Calculated properties

r2SCAN predicts that the Ru-Ru pair (Ru on Cu's site) in Cu [Fm-3m] (108-site supercell, 4.39 Å apart, on lattice sites 4.37 Å apart, sharing 2 host neighbours) has a relaxation volume difference ΔΩ_rel (pair minus sum of isolated defects) of 0.0 Å^3, a maximum host-atom displacement of 0.04 Å, a Ru Bader charge of -0.25 e, a closest Ru-Cu contact of 2.55 Å and an off-center displacement of Ru of 0.01 Å.